First-principles data

trigonal ordered In0.5Ga0.25Al0.25Sb in P3m1 by PET-OMat-S (machine-learned potential) -> G_Hill 20.74 GPa, VRH Young's modulus 53.06 GPa, elastic stiffness c11 69.20 GPa, elastic stiffness c12 29.06 GPa, elastic stiffness c13 20.58 GPa, elastic stiffness c33 81.84 GPa
orthorhombic Sr2CaTi3O9 in Cmmm, +2% uniaxial strain along [010] by rigid-ion Morse (force field) -> V/N 12.0 Å^3/atom
Cs4ClBr3 in Cmmm, -1% biaxial strain in the (001) plane by HSE06@PBE -> calculated Eg 5.53 eV
orthorhombic NaLi4VO4 in Pmmn by PBE+U -> magnetization M 0.20 μB per atom
trigonal ordered ZnSe0.5Te0.5 in P3m1, +3% uniaxial strain along [0001] by Stillinger-Weber (force field) (remark: without LO-TO splitting) -> top zone-centre optical mode 310 cm⁻¹
tetragonal zircon bismuth vanadium tetraoxide, +2.4% biaxial strain in the (001) plane, other dimensions held by PBE -> mean nearest-neighbour distance 1.865 Å, min. Bi–1NN distance 2.496 Å, largest Bi–ligand distance in the first coordination shell 2.522 Å
Ni in Fm-3m by PBEsol -> mean nearest-neighbour distance 2.451 Å, unit-cell parameter a 3.467 Å, average Ni-site bond length (12 nearest neighbors) 2.451 Å; vs experiment: a = 3.524 Å (fcc)
tetragonal MgZn5O6 in P-4m2, +0.75% uniaxial strain along [100] by PET-OMAD-S (machine-learned potential) -> V/N 11.8 Å^3/atom
monoclinic ordered Ge0.5Si0.5O2 in C2, +0.8% biaxial strain in the (001) plane by PBE0@PBE -> calculated Eg 7.04 eV
tetragonal barium aluminum tantalate in P4/mmm by MACE-MPA-0 (machine-learned potential) -> G_Hill 96.42 GPa, VRH Young's modulus 237.7 GPa, elastic stiffness c11 284.6 GPa, elastic stiffness c12 96.76 GPa, elastic stiffness c13 100.2 GPa, elastic stiffness c33 191.3 GPa
Cs2PbSnI6 in Pmc21, -0.75% biaxial strain in the (001) plane by PBE (remark: doubtful) -> hole effective mass (harmonic mean over directions) 0.667 m0
MgSnZn2O4 in Cm by LDA -> conduction-band effective mass 0.22 m0